Compound, Space group, Case, Functional, Remark, Result
gas-phase reaction cyclo[C(CH(CH3)2)CH2CH2C(CH3)CHCH] → cyclo[C(CH3)CH2CH2C(CHCH3)CHCH] + CH3, -, -, a collision-limit estimate on ωB97M-V//PBE0-D3(BJ) with Lindemann falloff, not checked against measurements, "log10 of the upper-bound rate coefficient in s⁻¹ (300 °C, 100 Pa N2 buffer gas) -6.5"
"freestanding HfO2 membrane with (111) faces and 5 cation layers, derived from the monoclinic P21/c polymorph", -, "O → NH substitution, 4 per 49 Å² on each side", r²SCAN+rVV10, the same calculation in HSE06 missed its lab check; sensitive to the arrangement of H; the k-mesh can miss a band edge, "IP (bulk VBM, average of both sides) 5.66 eV"
silicon (100)-(2×1) with a single fluorine on each dimer atom, -, "etch step (*Si)2(*SiF)Si• + IF5(g) → (*Si)2(*SiF)SiF + IF4(g) (the dangling bond taking F from IF5), periodic surface cell, 1.18 nm² in area", transition-state theory on rev-vdW-DF2//r²SCAN+rVV10, r2SCAN+rVV10 missed its lab check on barriers; semilocal DFT tends to lower or remove radicals' barriers, "log10 of the rate in s⁻¹ at which a free site reacts over the barrier with the gas at 1 Torr, 600 °C 3.7; lg(k/s⁻¹) at 25 °C, reactant already adsorbed 11.5"
ZrAl, Cmcm, interstitial Zr, RPBE + transition-state theory with r²SCAN vibrations, the same calculation in r2SCAN missed its lab check on diffusion in compounds; its lowest form is Zr on Al's site plus Al interstitial, "lg D of the migrating defect in the [001] direction (c axis), D in cm² s⁻¹, 300 °C -10.6"
adsorbed RhH(PF3)4 on Rh(111) with preadsorbed P at 5.1 atoms/nm², -, slab area 1.57 × 10⁻¹⁴ cm² per cell, rev-vdW-DF2, -, longest Rh–P bond in the adsorbed species 2.25 Å; longest F–P bond in the adsorbed species 1.58 Å; Rh–H bond distance in the adsorbate 1.61 Å
bare Si(001)-2×1 surface with one Ga atom buried just below the reaction site, -, "reaction SiH4(g) → SiH3* + H* (dissociative adsorption) at the two atoms of one dimer (bare Si and bare Si), slab model with a 2.36 nm² lateral cell", r²SCAN+rVV10, not checked against measurements, reactant adsorption energy (negative if bound) -0.40 eV; product energy referenced to the separated reactants -2.24 eV
zinc-blende GeSi, F-43m, "Fe on Ge's site, ordered model, charge -1, 1 unpaired electron, no free-carrier scattering", HSE06 (partly with r²SCAN force constants) + T-matrix and Boltzmann transport, "the same calculation in r2SCAN missed its lab check on dopants that give free carriers; leaves out scattering by the defect's spin or reorientation; rough, as its electronic state depends on the k-points; the real, disordered material conducts heat much less well", "lattice heat conductivity for 1 × 10¹⁷ defects per cubic centimetre at 300 K 129 W/m-K; lattice thermal conductivity at 300 K for a defect concentration of 1 × 10¹⁸ cm⁻³ 113 W/m-K; lattice thermal conductivity κl (300 K, 1e19 defects/cm³) 75.5 W/m-K; phonon thermal conductivity at 300 K and a defect density of 1 × 10²⁰ cm⁻³ 30.5 W/m-K; lattice thermal conductivity κL (300 K, 1e21 defects/cm³) 7.97 W/m-K"
amorphous In-Ga oxide (In:Ga = 1:2), -, "O atom (neighbours Ga at 1.86 Å (which has 5 O), In at 2.04 Å (5 O), In at 2.14 Å (6 O); H at 2.26 Å; 2.26 Å from the defect) at interstitial H (charge -1; as H on metal; nearest metals Ga at 1.5 Å, Ga at 2.1 Å, In at 2.8 Å, Ga at 2.8 Å and In at 2.9 Å)", HSE06 on r²SCAN geometries, such values missed their lab check; a learned potential made the glass; usually not the lowest form at this charge, ¹⁷O NMR quadrupolar coupling parameter C_Q 6.13 MHz; asymmetry parameter of the nuclear quadrupole interaction 0.49
bixbyite In2O3, Ia-3, "Cu on In's site, on the In site with 6 O neighbours at a mean 2.19 Å, net spin 2 μB at charge 0 and 1 μB at charge -1, in a metastable form at charge 0", HSE06, "such barriers missed their lab check, and real ones can be far lower", electron capture barrier from Marcus theory (initial charge state 0) 0.02 eV
CsCl-type AlOs, -, -, r2SCAN, not checked against measurements, open-sheet share of the Fermi surface area 36 %; relative Fermi surface area of closed hole-like pockets 65 %
uncharged aqueous species [Au(C5H7O2)(H2O)], -, "linear, singlet, ligand bound by 1 C; ligand, in any protonation state: acetylacetonate", ωB97M-V/SMD//B3LYP-D4 with 12 explicit outer waters, -, intrinsic atomic orbital charge summed over the explicit outer waters -0.05 e
a-TiO2 with an OH site density of 4.1 sites/nm², -, "reaction O-H* + MoCl5 → O-MoCl4* + HCl at a full inhibitor layer of acetic acid (bound by AcOH + OH* → C2H3O2* + H2O; 4.1 per nm²), less one molecule per cell,, surface cell area 1.46 nm², p = 10 Pa", transition-state theory on r²SCAN+rVV10, "not checked against measurements; from a constrained structure, not a true saddle; one patch of a glass that a learned potential made; with estimated vibrations", Arrhenius Ea of the reaction from the adsorbed state at 400 °C 0.25 eV; log10(ν / s⁻¹) of the reaction out of the adsorbed state at 400 °C 13.2; log10 of the forward rate constant from the adsorbed state (s⁻¹) at 400 °C 11.3; log10 of the reaction probability at 400 °C 0.0
gaseous c-C3F6, -, name: hexafluorocyclopropane, ωB97X-D3(BJ), -, bond distance d(C–F) 1.331 Å; internuclear distance of the C–C bond 1.522 Å
zinc-blende InAs, F-43m, "Mg on In's site, charge -1", r2SCAN, the host's gap nearly or wholly closes in this functional, k_stretch(Mg–As) for the 4 nearest As atoms 4.0 eV/Å²
gaseous Ti(OiPr)2, -, name: diisopropoxotitanium, ωB97M-V//ωB97X-D3(BJ), not checked against measurements, vertical IE 6.37 eV; adiabatic IE 6.15 eV; vertical EA 0.54 eV; adiabatic electron affinity Eea 0.64 eV; vertical detachment energy of the anion 0.65 eV
a-InGaZnO4 model prepared by cooling at 3 K/ps, -, "O atom (neighbours Ga at 1.88 Å (which has 4 O), Ga at 2.03 Å (5 O), In at 2.12 Å (5 O); 2.09 Å from the defect) at an O vacancy (charge +2; the missing O was bonded to 1 In, 1 Ga and 2 Zn; nearest metals Ga at 1.9 Å, In at 2.1 Å, Zn at 2.5 Å, Zn at 2.5 Å and In at 3.7 Å)", r2SCAN, "not checked against measurements; a learned potential made the glass; without the cell's charged background, about 0.2 eV higher per unit of positive charge; with the core hole its sign may differ", initial-state ΔBE(O 1s) vs. the O mean in the defect-free film 0.42 eV; initial-state O 1s core-level shift (CLS) from the same atom's binding energy in the pristine structure 1.07 eV
the reaction Si(CH3)2(N(C(CH3)(NCH3))(CH3))* → Me-amd* + Si(CH3)2* on Ir(111), -, "Me-amd: N,N'-dimethylacetamidinate", harmonic transition-state theory on RPBE//rev-vdW-DF2, -, log10 of the rate constant of the forward reaction in s⁻¹ at 200 °C 10.1; log10 of the rate constant of the forward reaction in s⁻¹ at 300 °C 10.6; log10 of the rate constant of the forward reaction in s⁻¹ at 400 °C 11.0; base-10 logarithm of the per-site reverse rate constant in s⁻¹ at 300 °C and unit coverages 1.9
gas-phase dissociative electron attachment e⁻ + Mo(iPrCp)2H2 → Mo(iPrCp)2H + H⁻, -, -, r²SCAN-D4//ωB97X-D3(BJ), not checked against measurements, thermodynamic energy threshold E_thr at 0 K 2.11 eV
the reaction TaBr5* → TaBr4* + Br* on N-terminated ε-TaN(10-11), -, -, r²SCAN+rVV10//rev-vdW-DF2, the same calculation in rev-vdW-DF2 missed its lab check; it probably has a faster way to split; a reactant or product has no intact minimum, "Ea,app (from the gas-phase reactant) -4.88 eV"
OH/4H-SiC(0001) (one adsorbate on each top Si) after OH → F substitution at 3.1 nm⁻², -, "reaction OH(surface) + 1/2 F2(g) → F(surface) + 1/2 O2(g) + 1/2 H2(g), periodic surface cell, 0.98 nm² in area", HSE06//r²SCAN+rVV10, r2SCAN+rVV10 missed its lab check on metals; on the hexagonally stacked one of this polytype's two terraces; the starting surface has a lower form, "coverage-averaged reaction energy, 0 → this coverage -0.56 eV"
Ru(C5H7O2)3 adsorbed on the (0001) facet of Ru, -, acac: acetylacetonate, optB88-vdW//rev-vdW-DF2, "the same calculation in rev-vdW-DF2 missed its lab check; an adsorbed state has a lower form, perhaps behind a barrier", "ΔE_ads (negative for stable adsorption) -3.08 eV; energy of formation from Ru(s), CH4(g), H2O(g) and H2(g) 13.34 eV"
B20 AlPt, -, -, r²SCAN+rVV10//rev-vdW-DF2, -, enthalpy of formation at 298 K (harmonic approximation) -1.091 eV per atom
amorphous gallium zinc oxide (Ga:Zn = 1:5) with self-trapped holes forming a peroxide defect of charge +2, -, "Fermi level at the conduction band minimum, against the perfect film", HSE06, "a learned potential made the glass; not checked against measurements, and a related check on crystals missed", standard deviation over sites at the top of the valence band of the formation energy (charge +2) 0.25 eV
selenium-doped GaAs (F-43m) with a dopant concentration of 3.4×10²⁰ atoms/cm³ (1.56% of the arsenic replaced), -, "regularly spaced neutral dopants, constrained to the pristine r2SCAN cell, no SO coupling", LAK on r²SCAN geometries, not checked against measurements, calculated bandgap of the undoped material 1.416 eV